Ni(s) formation from Ni(CO)4(g) and 4 N2O(g) with 4 CO2(g) and 4 N2(g) as by-products / ωB97M-V with measured sublimation enthalpies (remark: this method missed its lab check) / enthalpy of reaction at 298 K -14.52 eV
reaction Ru(hfac)2(CO)2(g) + 2 AlH3(N(CH3)3)(g) → Ru(s) + 2 AlH2(hfac)(g) + 2 N(CH3)3(g) + 2 CO(g) + H2(g), hfac: hexafluoroacetylacetonate / ωB97M(2) with measured sublimation enthalpies (remark: the same calculation in ωB97M-V missed its lab check) / enthalpy of reaction at 298 K -0.34 eV
the reaction Al(CH3CH(CH2)CH3)3(g) + RuCp2(g) → RuAl(s) + 23/8 CH3C(CH2)CH3(g) + 7/2 CH3CCH(g) / ωB97M-V with measured sublimation enthalpies and rev-vdW-DF2's formation energy of the solid (remark: this method missed its lab check) / enthalpy of reaction at 298 K 5.06 eV
reaction Pt(acac)2(g) + 4 chd(g) → Pt(s) + 2 Hacac(g) + 4 C6H6(g) + 3 H2(g), Hacac: acetylacetone (enol), acac: acetylacetonate, chd: 1,3-cyclohexadiene / ωB97M(2) with measured sublimation enthalpies (remark: the same calculation in ωB97M-V missed its lab check) / enthalpy of reaction at 298 K -2.58 eV
reaction Mo((CH3)3CN)2Cl2(g) + 2 Al(CH3)3(g) → Mo(s) + 2 Al(CH3)2Cl(g) + 2 CH3C(CH2)CH3(g) + 1/2 HCN(g) + 3/4 H2(g) + 3/4 N2(g) + 3/2 CH4(g) / ωB97M-V with measured sublimation enthalpies (remark: this method missed its lab check) / enthalpy of reaction at 298 K -1.67 eV
the reaction MoBr4(g) + 3 SiH4(g) → MoSi2(s) + SiBr4(g) + 6 H2(g) / ωB97M(2) with measured sublimation enthalpies and rev-vdW-DF2's formation energy of the solid (remark: the same calculation in ωB97M-V missed its lab check) / enthalpy of reaction at 298 K -4.64 eV
the reaction Ir(CH2CHCH2)3(g) + 3/2 CH3OH(g) → Ir(s) + 3 CH3CHCH2(g) + 3/2 HCHO(g) / ωB97M(2) with measured sublimation enthalpies (remark: the same calculation in ωB97M-V missed its lab check) / enthalpy of reaction at 298 K 0.24 eV
reaction 1/2 [CoCl2]2(g) + 5 SiH3Cl(g) → CoSi2(s) + 1/2 SiCl4(g) + 5/2 SiCl2(g) + 15/2 H2(g) / ωB97M-V with measured sublimation enthalpies and rev-vdW-DF2's formation energy of the solid (remark: this method missed its lab check) / enthalpy of reaction at 298 K -0.13 eV
tungsten deposition via WBr5(g) + 5 SiH(CH3)3(g) → W(s) + 5 SiBr(CH3)3(g) + 5/2 H2(g) / ωB97M(2) with measured sublimation enthalpies (remark: the same calculation in ωB97M-V missed its lab check) / enthalpy of reaction at 298 K -4.45 eV
reaction 3 Mo(N(CH3)2)4(g) + SiH3N(CH3)2(g) → Mo3Si(s) + 8 HN(CH3)2(g) + 5 CH3NCH2(g) / ωB97M-V with measured sublimation enthalpies and rev-vdW-DF2's formation energy of the solid (remark: this method missed its lab check) / enthalpy of reaction at 298 K -2.99 eV
the reaction NiCp2(g) + 3 Al(N(CH3)2)3(g) → NiAl3(s) + 9 CH3NCH2(g) + 5 C2H2(g) + 9/2 H2(g) / CCSD(T) with measured sublimation enthalpies and rev-vdW-DF2's formation energy of the solid / enthalpy of reaction at 298 K 19.59 eV
5 TiI4 (g) + 30 SiH2Cl2 (g) → Ti5Si3 (s) + 20 SiCl3I (g) + 16 H2 (g) + 7 SiH4 (g) / CCSD(T) with measured sublimation enthalpies and rev-vdW-DF2's formation energy of the solid / enthalpy of reaction at 298 K 1.27 eV
reaction Ti(CH3)2Cp2(g) + SiH4(g) → TiSi(s) + 16/7 CpH(g) + 2 H2(g) + 4/7 CH4(g) / CCSD(T) with measured sublimation enthalpies and rev-vdW-DF2's formation energy of the solid / enthalpy of reaction at 298 K 0.49 eV
reaction 1/2 [Cu(Me-amd)]2(g) + 1/4 O2(g) → Cu(s) + 2/3 HMe-amd(g) + 1/3 CH3NC(CH3)NCO(g) + 1/6 H2O(g), HMe-amd: N,N'-dimethylacetamidine, Me-amd: N,N'-dimethylacetamidinate / CCSD(T) with measured sublimation enthalpies / enthalpy of reaction at 298 K -0.83 eV